Calculated properties

formula & case & theory & remark & E$_{TS}$ relative to the separated reactants [eV] & E$_{TS}$ − E$_{IS}$, with the adsorbed state as initial state (IS) [eV] & ΔE$_{TS}$, inhibited minus uninhibited surface, each at its best site [eV] \\
\hline
a-SiO$_{2}$ (4.1 OH/nm²) & reaction O-H* + HfCp(NMe2)3 → O-Hf(C5H5)(NMe2)2* + HNMe2 (HfCp(NMe2)3 = (cyclopentadienyl)tris(dimethylamido)hafnium) at a full inhibitor layer of 1,2,4-triazole (bound by triazole + OH* → C2H2N3* + H2O; 3.4 per nm²), 1.45 nm² cell & rev-vdW-DF2//r2SCAN+rVV10 & not checked against measurements; from a constrained structure, not a true saddle; one patch of a glass that a learned potential made; the slab has a lower form & 0.87 & 1.66 & 2.34 \\